Within vdW-DF2, the (0 1 0) facet of TiVO$_{4}$ (Cmmm) (9.9 Å thick layer) is found to have a net magnetic moment μ of 0.17 μB per atom.